[ωB97M-V//ωB97X-D3(BJ)] dissociation of gaseous TeO2F2⁺ into isomerized TeO2F⁺ and atomic F (remark: not checked against measurements; unsure, as CCSD(T) disagrees): E_diss at 0 K = 1.13 eV
[HSE06] polar orthorhombic (Pca21) ZrO2 with Ce on 25% of the cation sites, stress-free, one quasi-random Zr24Ce8O64 cell, single domain, axis 1 the long one and 3 along the polarization as counted from fluorite (remark: not checked against measurements; the polar phase is strongly distorted): piezoelectric tensor component e31 = -0.63 C/m², piezoelectric tensor component e32 = -1.04 C/m², piezoelectric tensor component e15 = -0.11 C/m², piezoelectric tensor component e24 = 0.74 C/m²
[LAK on r2SCAN geometries] amorphous InGaZnO4, In atom (bonded to 6 O at 2.11 to 2.32 Å), defect-free, quenched sample 3 (remark: such values missed their lab check, which had only other elements; a learned potential made the glass): indium-115 quadrupolar coupling C_Q = -177 MHz
[LAK on r2SCAN geometries] a-InGaZnO (In:Ga:Zn = 1:2:1), Zn atom (neighbours O at 1.89, 2.01, 2.02, 2.07 and 2.41 Å; nearest metal Zn at 2.72 Å; 4.25 Å from the defect) at an O vacancy (charge +1; the missing O was bonded to 2 Ga and 1 Zn; nearest metals Ga at 1.6 Å, Zn at 2.6 Å, Ga at 2.7 Å, Ga at 2.9 Å and Ga at 3.1 Å) (remark: not checked against measurements; a learned potential made the glass; the isotropic part lacks core polarization; this form is never the stable one in HSE06): ⁶⁷Zn isotropic hyperfine parameter A_iso = 8.5 MHz, principal value of A(⁶⁷Zn) with the smallest magnitude = 7.9 MHz, intermediate-magnitude ⁶⁷Zn A-tensor principal component = 8.4 MHz, largest-magnitude principal component of the zinc-67 hyperfine interaction = 9.2 MHz
[r2SCAN] wurtzite AlN (P63mc), Mg on Al's site: net atomic charge of Mg from Bader analysis, defect charge state -1 = 1.69 e
[rev-vdW-DF2] the reaction TiF3* → TiF2* + F* on Si-terminated C54-TiSi2(111) precovered with 8.8 Si per nm², 1.36 nm² cell (remark: this method puts whole depositions too far uphill): ΔE of reaction with adsorbates at infinite separation = -0.12 eV
[transition-state theory on optB88-vdW//r2SCAN+rVV10] clean Mo(110) surface, reaction SiH3(NiPr2) → SiH2(NiPr2)* + H* (SiH3(NiPr2) = (diisopropylamino)silane) at a full inhibitor layer of (dimethylamino)trimethylsilane (bound by SiMe3(NMe2) → SiC5H14N* + ½ H2; 2.0 per nm²), cell footprint 1.54 nm², gas pressure set to 10 Pa (remark: not checked against measurements; an upper limit; the inhibitors move aside, over an unknown barrier; with estimated vibrations): decadic logarithm of the reaction probability per incident molecule at 250 °C = 0.0
[r2SCAN + defect scattering theory] cubic PtAl (P213), interstitial oxygen atom (O_i) (remark: not checked against measurements; only the initial slope, as a whole at.% may add far less; spin-orbit coupling would change it): residual resistivity increase per at.% of defects, dilute limit = 75.2 μΩ cm per at.%